First-principles data

tetragonal ZrCuSi₂ in P4/nmm by r²SCAN → optical dielectric constant (real part, 633 nm) 2.5, absorptive part ε_2 of the complex permittivity for 633 nm light 23
tetragonal CaZn₄ in I4/mmm by r²SCAN → optical dielectric constant (real part, 633 nm) -19, absorptive part ε_2 of the complex permittivity for 633 nm light 26
rhombohedral Rh₃In₃Sn in R3̄m by r²SCAN → optical dielectric constant (real part, 633 nm) -3.4, absorptive part ε_2 of the complex permittivity for 633 nm light 13
monoclinic Y₂Rh₂Sn₃ in C2/m by r²SCAN → optical dielectric constant (real part, 633 nm) 1.7, absorptive part ε_2 of the complex permittivity for 633 nm light 18
trigonal VMnAlC in P3̄m1 by r²SCAN → optical dielectric constant (real part, 633 nm) 8.9, absorptive part ε_2 of the complex permittivity for 633 nm light 20
orthorhombic Hf₂ZrN in Cmmm by r²SCAN → optical dielectric constant (real part, 633 nm) 0.21, absorptive part ε_2 of the complex permittivity for 633 nm light 23
orthorhombic Ho₂Ni₂Pb in Cmmm by r²SCAN → optical dielectric constant (real part, 633 nm) -1.6, absorptive part ε_2 of the complex permittivity for 633 nm light 16
orthorhombic Ca₃Ag₄Sn₄ in Immm by r²SCAN → optical dielectric constant (real part, 633 nm) -0.86, absorptive part ε_2 of the complex permittivity for 633 nm light 20
trigonal BaCaAg₂Bi₂ in P3̄m1 by r²SCAN+rVV10 → optical dielectric constant (real part, 633 nm) 18, absorptive part ε_2 of the complex permittivity for 633 nm light 19
orthorhombic Ca₃IrGe₃ in Cmcm by r²SCAN → optical dielectric constant (real part, 633 nm) 7.8, absorptive part ε_2 of the complex permittivity for 633 nm light 19
orthorhombic Co₅Ni in Cmmm by r²SCAN → optical dielectric constant (real part, 633 nm) -11, absorptive part ε_2 of the complex permittivity for 633 nm light 19
orthorhombic Ca₂ScIn₃ in Cmmm by r²SCAN → optical dielectric constant (real part, 633 nm) -1.7, absorptive part ε_2 of the complex permittivity for 633 nm light 25
tetragonal La₂Pt₃AuZn₄ in P4̄m2 by r²SCAN → optical dielectric constant (real part, 633 nm) -7.2, absorptive part ε_2 of the complex permittivity for 633 nm light 12
tetragonal Sr₂CaPd₄Bi₃ in P4̄m2 by r²SCAN+rVV10 → optical dielectric constant (real part, 633 nm) -0.37, absorptive part ε_2 of the complex permittivity for 633 nm light 11
tetragonal Mg₂Rh₅ZnAs₂ in P4/mbm by r²SCAN → optical dielectric constant (real part, 633 nm) -3.0, absorptive part ε_2 of the complex permittivity for 633 nm light 16
orthorhombic Ti₄Mo₃Ni in Pmmm by r²SCAN → optical dielectric constant (real part, 633 nm) -5.2, absorptive part ε_2 of the complex permittivity for 633 nm light 21
monoclinic Sr₂Mg₂Zn₃ in C2/m by r²SCAN → optical dielectric constant (real part, 633 nm) -16, absorptive part ε_2 of the complex permittivity for 633 nm light 15
rhombohedral Sr₂Pd₂Au₁₅ in R3̄m by r²SCAN → optical dielectric constant (real part, 633 nm) -8.0, absorptive part ε_2 of the complex permittivity for 633 nm light 15
cubic Tm₃Ni₆Si₂ in Im3̄m by r²SCAN → optical dielectric constant (real part, 633 nm) -13, absorptive part ε_2 of the complex permittivity for 633 nm light 30
cubic Rb₄AgZn₃F₁₂ in Im3̄m by r²SCAN → optical dielectric constant (real part, 633 nm) 1.8, absorptive part ε_2 of the complex permittivity for 633 nm light 0.67
orthorhombic SrZnAl in Pnma by r²SCAN → optical dielectric constant (real part, 633 nm) -1.5, absorptive part ε_2 of the complex permittivity for 633 nm light 28
orthorhombic Mo₂NiRh in Pmmn by r²SCAN → optical dielectric constant (real part, 633 nm) 3.7, absorptive part ε_2 of the complex permittivity for 633 nm light 35
skutterudite NdPt₄Ge₁₂ by r²SCAN → optical dielectric constant (real part, 633 nm) 2.2, absorptive part ε_2 of the complex permittivity for 633 nm light 16
monoclinic MoRh₆Pt₂ in C2/m by r²SCAN → optical dielectric constant (real part, 633 nm) -29, absorptive part ε_2 of the complex permittivity for 633 nm light 39
W3Ru3Pt2 in Pmmm by r²SCAN → optical dielectric constant (real part, 633 nm) -4.3, absorptive part ε_2 of the complex permittivity for 633 nm light 40
monoclinic Pd₂PtAg₂Au₂ in C2/m by r²SCAN → optical dielectric constant (real part, 633 nm) -10, absorptive part ε_2 of the complex permittivity for 633 nm light 18
monoclinic La₆P₃TeS₂ in C2/m by r²SCAN+rVV10 → optical dielectric constant (real part, 633 nm) 4.9, absorptive part ε_2 of the complex permittivity for 633 nm light 0.99
tetragonal Rh₁₂IrPt₃ in P4/mmm by r²SCAN → optical dielectric constant (real part, 633 nm) -35, absorptive part ε_2 of the complex permittivity for 633 nm light 31
monoclinic Ca₃Pd₄In₇ in C2/m by r²SCAN → optical dielectric constant (real part, 633 nm) -15, absorptive part ε_2 of the complex permittivity for 633 nm light 17
monoclinic La₃Ga₂Si₂ in C2/m by r²SCAN → optical dielectric constant (real part, 633 nm) 4.4, absorptive part ε_2 of the complex permittivity for 633 nm light 19
hexagonal Mg₄Zn₃ in P6₃/m by r²SCAN → optical dielectric constant (real part, 633 nm) -37, absorptive part ε_2 of the complex permittivity for 633 nm light 27
tetragonal HfNi₉Sn₂ in P4/mmm by r²SCAN → optical dielectric constant (real part, 633 nm) -9.6, absorptive part ε_2 of the complex permittivity for 633 nm light 24